Computed values

1. BaCu2O2 (I41/amd): r2SCAN+U share of the heat-carrying phonons' scattering that is by four-phonon collisions at 300 K by the Boltzmann equation in r2SCAN+U 18.1 %